Computed values

* TaNbO4Br2 (P21/m, #11): r2SCAN+rVV10 mass density 6.03 g/cm³, ΔE vs. competing phases 5 meV atom⁻¹, E_coh per atom 6.13 eV/atom
* tetragonal tungstic oxide (P4/ncc, #130): DFT-r2SCAN mass density 7.11 g/cm³, ΔE vs. competing phases 5 meV atom⁻¹, E_coh per atom 6.43 eV/atom [experimental value: WO3 (P21/c): density 7.16 g/cm³ (specific gravity), cohesive energy 2439.8 kJ/mol (standard enthalpy of atomisation at 298 K)]
* Tl3V5O14 (P31m, #157): DFT-r2SCAN mass density 5.36 g/cm³, ΔE vs. competing phases -12 meV atom⁻¹, E_coh per atom 5.40 eV/atom
* Sc2W2AlC2N (P63/mmc, #194): DFT-r2SCAN mass density 8.77 g/cm³, ΔE vs. competing phases 35 meV atom⁻¹, E_coh per atom 6.75 eV/atom, electronic density of states at the Fermi level N(E_F) 0.33 per eV per atom
* IrTe3 (R-3c): rev-vdW-DF2 mass density 9.51 g/cm³, ΔE vs. competing phases 27 meV atom⁻¹, electronic density of states at the Fermi level N(E_F) 0.40 per eV per atom [experimental value: IrTe3 (phase not stated): density 9.5 g/cm³ (298 K)]
* LiScCuZn (F-43m, #216): DFT-PBE mass density 4.64 g/cm³, ΔE vs. competing phases 87 meV atom⁻¹, E_coh per atom 2.76 eV/atom, electronic density of states at the Fermi level N(E_F) 0.78 per eV per atom
* SrB6O10 (P31): r2SCAN+rVV10 mass density 2.58 g/cm³, ΔE vs. competing phases 141 meV atom⁻¹, E_coh per atom 6.67 eV/atom
* CaBeSi (P-6m2): r2SCAN+rVV10 mass density 2.25 g/cm³, ΔE vs. competing phases 52 meV atom⁻¹, E_coh per atom 4.02 eV/atom, electronic density of states at the Fermi level N(E_F) 0.35 per eV per atom
* Ca3SnH2 (Cmcm, #63): DFT-r2SCAN mass density 3.04 g/cm³, ΔE vs. competing phases -30 meV atom⁻¹, E_coh per atom 3.11 eV/atom
* LiAuAs2I8 (P-1, #2): DFT-r2SCAN mass density 4.94 g/cm³, ΔE vs. competing phases 33 meV atom⁻¹, E_coh per atom 2.09 eV/atom
* CsNa2Ag3P2 (R-3m, #166): optB86b-vdW mass density 4.82 g/cm³, ΔE vs. competing phases 19 meV atom⁻¹
* Ti6NbC (P-3m1, #164): DFT-r2SCAN mass density 5.07 g/cm³, ΔE vs. competing phases 98 meV atom⁻¹, E_coh per atom 5.45 eV/atom, electronic density of states at the Fermi level N(E_F) 1.05 per eV per atom
* CsAgO (I4/mmm, #139): r2SCAN+rVV10 mass density 5.42 g/cm³, ΔE vs. competing phases -45 meV atom⁻¹, E_coh per atom 3.15 eV/atom [experimental value: CsAgO (KAgO type, I-4): density 5.1 g/cm³ (directly measured density)]
* CuScTe2 (P3m1, #156): r2SCAN+rVV10 mass density 5.91 g/cm³, ΔE vs. competing phases 36 meV atom⁻¹, E_coh per atom 4.23 eV/atom
* Ti2O2NI (P21/m, #11): optB86b-vdW mass density 4.21 g/cm³, ΔE vs. competing phases 142 meV atom⁻¹, electronic density of states at the Fermi level N(E_F) 0.45 per eV per atom
* RbTaO3 (Pm-3m): DFT-r2SCAN mass density 7.94 g/cm³
* ScHf2Os3Si3 (Amm2, #38): r2SCAN+rVV10 mass density 12.65 g/cm³, ΔE vs. competing phases 7 meV atom⁻¹, E_coh per atom 7.32 eV/atom, electronic density of states at the Fermi level N(E_F) 0.24 per eV per atom
* BaMgTa2O6 (R3, #146): DFT-PBEsol mass density 8.18 g/cm³, electronic density of states at the Fermi level N(E_F) 0.44 per eV per atom
* zirconium sulphate (P-3m1, #164): DFT-r2SCAN mass density 3.19 g/cm³, E_coh per atom 5.16 eV/atom [experimental value: Zr(SO4)2 (α, Pnma): density 3.71 g/cm³ (single crystal, direct density measurement)]
* LiTe7 (Pm-3m, #221): r2SCAN+rVV10 mass density 6.16 g/cm³, E_coh per atom 2.57 eV/atom, electronic density of states at the Fermi level N(E_F) 0.399 per eV per atom
* Lu2YS4 (C2/m): DFT-PBEsol mass density 6.04 g/cm³, electronic density of states at the Fermi level N(E_F) 0.24 per eV per atom
* ThPtSi (I41md, #109): DFT-r2SCAN mass density 11.80 g/cm³, ΔE vs. competing phases -59 meV atom⁻¹, E_coh per atom 6.68 eV/atom, electronic density of states at the Fermi level N(E_F) 0.70 per eV per atom
* BaSrCa2Te4 (P63/mmc): r2SCAN+rVV10 mass density 4.74 g/cm³, ΔE vs. competing phases 30 meV atom⁻¹, E_coh per atom 4.30 eV/atom
* NbTcO6 (R3, #146): vdW-DF-cx mass density 4.56 g/cm³